DFT results

* intermetallic LaY₃In₄ (Pmma): r2SCAN density of states at the Fermi energy 0.49 per eV per atom
* NpVF6 (Fm-3m): r2SCAN+U Np-projected spin moment magnitude from a calculation with spin-orbit coupling 2.57 Bohr magnetons, V-projected spin moment magnitude from a calculation with spin-orbit coupling 2.17 Bohr magnetons, total spin moment (SOC included) 5.86 μB per formula unit
* Ba4Mg2RhCu (P-6m2): r2SCAN+rVV10 atomic volume 40.0 Å^3/atom
* intermetallic Ca₂Au₃ZnGa₄ (P4̄m2): r2SCAN calcium 3d density of states at the Fermi energy per eV per calcium atom 0.40, gold 5d density of states at the Fermi energy per eV per gold atom 0.11, zinc 3d density of states at the Fermi energy per eV per zinc atom 0.015, gallium 4s density of states at the Fermi energy per eV per gallium atom 0.057, gallium 4p density of states at the Fermi energy per eV per gallium atom 0.54
* intermetallic CaPdZn₂ (Pnma): r2SCAN magnitude of the Pd quadrupole coupling constant 171 MHz, position of the highest-frequency peak in the palladium NQR spectrum 50.6 MHz, principal component of the electric field gradient at the zinc site 7.31 ×10²¹ V/m², EFG asymmetry (Zn) 0.57, magnitude of the Zn quadrupole coupling constant 21.6 MHz, position of the highest-frequency peak in the zinc NQR spectrum 6.12 MHz
* Bi₂La₄N₂Se (C2/m): r2SCAN+rVV10 modulus of rigidity 20.7 GPa, Young's modulus 52.6 GPa, transverse contraction ratio 0.27, volumetric mass density 6.75 g/cm³, hydrostatic bulk modulus 32.5 GPa, A^U 2.9
* Cr₃GeC₂ (P6₃/mmc): r2SCAN R(450 nm) 41 %, R(550 nm) 51 %, R(633 nm) 53 %, R(650 nm) 53 %
* C₂₈H₄₀Cl₄N₂Nb (P1): r2SCAN+rVV10 occupation n_2p per C atom 2.9, band center ε_2p − E_VBM of occupied C states -4.91 eV, occupation n_3p per Cl atom 5.4, band center ε_3p − E_VBM of occupied Cl states -3.20 eV
* sodium chromium hydride Na₃Cr₂H₉ (P3̄m1): r2SCAN density-of-states mass of conduction electrons 1.7 m_e, conduction band effective density of states Nc at 300 K 5.4e+19 per cm³, energy separation to the next conduction band of the same spin 0.44 eV, effective hole mass 39 m_e, ΔE to next VB (same spin) 0.00 eV
* PS₃F (Pc): r2SCAN+rVV10 P–F nearest-neighbor distance 1.57 Å, P–S nearest-neighbor distance 1.90 Å, nearest-neighbour S–S distance 2.06 Å
* AlHf₄C₂Sb (P6̄m2): r2SCAN plasma frequency 4.21 eV, √⟨v_F²⟩ 6.34 ×10⁵ m/s, ρ0λ product 18.0 ×10⁻¹⁶ Ω m², lowest free-carrier plasma energy 1.85 eV, ωp,max 4.99 eV, figure of merit ρλ along the optimal transport axis 13.0 ×10⁻¹⁶ Ω m²
* MoGdO₄F (P2₁/c), Gd-155 Mossbauer data: r2SCAN Gd isomer shift relative to the SmPd₃ source 0.58 mm/s, e²qQ for Gd 4.12 mm/s, principal component of the electric field gradient at the gadolinium site 9.35 ×10²¹ V/m², EFG asymmetry (Gd) 0.59